1L-WSTe/1L-MoxW1−xSe2 (x = 0.25) was studied in HSE06 with r²SCAN's spin-orbit shift, where its calculated energy gap of Mo0.25W0.75Se2 equals 1.741 eV and its calculated energy gap of WSTe equals 1.649 eV.

Within HSE06 with r²SCAN's spin-orbit shift, 1L-MoTeSe/1L-MoxW1−xSe2 (x = 0.25) is found to have a calculated energy gap of Mo0.25W0.75Se2 of 1.741 eV and a calculated energy gap of MoTeSe of 1.592 eV.

Within HSE06 with r²SCAN's spin-orbit shift, In2Se3-tet on SiH is found to have a calculated energy gap of SiH of 2.907 eV and a calculated energy gap of In2Se3-tet of 1.504 eV.

Within HSE06 with r²SCAN's spin-orbit shift, 1L-PtSeS/1L-ZrNI is found to have a calculated energy gap of ZrNI of 1.168 eV and a calculated energy gap of PtSeS of 2.111 eV.

Within HSE06 with r²SCAN's spin-orbit shift, 1L-PtSeTe/1L-PtSe2 is found to have a calculated energy gap of PtSe2 of 1.741 eV and a calculated energy gap of PtSeTe of 1.131 eV.

Within HSE06 with r²SCAN's spin-orbit shift, 1L-PdSe2/1L-HfSe2 is found to have a calculated energy gap of HfSe2 of 1.132 eV and a calculated energy gap of PdSe2 of 2.252 eV.

1L-MoSe2/1L-In2Se3-oct was studied in HSE06 with r²SCAN's spin-orbit shift, where its calculated energy gap of In2Se3-oct equals 1.504 eV and its calculated energy gap of MoSe2 equals 1.795 eV.

Within HSE06 with r²SCAN's spin-orbit shift, 1L-WSe2/1L-PtSeS is found to have a calculated energy gap of PtSeS of 2.111 eV and a calculated energy gap of WSe2 of 1.720 eV.